Calculations on MgZn2Se3 (P31m, #157) with evGW@r2SCAN yield a theoretical lowest direct bandgap of 3.428 eV.
With GGA-PBEsol, we obtain for CsSnO6I (P312, #149) (remark: without LO-TO splitting) a maximum zone-center phonon frequency (no LO-TO splitting) of 659 cm⁻¹.